La6IrO12 [R-3], +1.6% uniaxial strain along [0001]
functional: MACE-MPA-0+D3(BJ) (machine-learned potential)
remark: without LO-TO splitting
maximum zone-center phonon frequency (no LO-TO splitting): 580 1/cm

As1 Cd1 P1 Si1 [I212121]
functional: r2SCAN
remark: without LO-TO splitting
maximum zone-center phonon frequency (no LO-TO splitting): 461 1/cm

vanadium(II) selenide [P63/mmc], (0001) in-plane biaxial strain of -2.4%
functional: r2SCAN
remark: not the ground state; without LO-TO splitting
maximum zone-center phonon frequency (no LO-TO splitting): 253 1/cm

Mg2 Ru2 Y1 [I4/mmm]
functional: HSE06
remark: without LO-TO splitting
maximum zone-center phonon frequency (no LO-TO splitting): 319 1/cm

Cu3 Sn1 [I4/mmm]
functional: r2SCAN
remark: without LO-TO splitting
maximum zone-center phonon frequency (no LO-TO splitting): 204 1/cm

Ta4 W1 [R-3m]
functional: r2SCAN
remark: without LO-TO splitting
maximum zone-center phonon frequency (no LO-TO splitting): 174 1/cm

Ba2AlSbO6 [Fm-3m]
functional: r2SCAN
remark: without LO-TO splitting
maximum zone-center phonon frequency (no LO-TO splitting): 721 1/cm

ZnY2GeO6 [R-3]
functional: PBEsol
remark: without LO-TO splitting
maximum zone-center phonon frequency (no LO-TO splitting): 691 1/cm